Calculated properties

With r²SCAN + spin-orbit coupling, we obtain for K2MgH4 [I4/mmm] a spin splitting of the valence band of 0.00 meV, a k-linear spin-splitting coefficient of the valence band of 0.00 eV Å, a spin splitting of the conduction band of 0.00 meV and a CB spin-splitting coefficient α of 0.00 eV Å.

With r²SCAN+rVV10, we obtain for Nb6YCl18 [R-3] a mean Bader effective charge QB of Y of 2.19 e, a mean Bader effective charge QB of Nb of 1.46 e and a mean Bader effective charge QB of Cl of -0.61 e.

With r2SCAN, we obtain for La2Rh [Cmcm] a heat of formation of -0.58 eV/atom.

With r2SCAN, we obtain for Au2Pd2Ca7 [Imm2] an atomic volume of 27.7 Å3/atom.